DFT results

1. zinc blende TeZn, (001) plane strained biaxially by +2.4%, remaining dimensions unchanged: r2SCAN E(ε) − E(0) 10.75 meV per atom, average of the two in-plane principal stresses (tension taken as positive) 2.377 GPa
2. rhombohedral Sb (space group R-3m), +1.2% biaxial strain in the (0001) plane: PET-OMat-S (machine-learned potential) E(ε) − E(0) 2.328 meV per atom, average of the two in-plane principal stresses (tension taken as positive) 0.994 GPa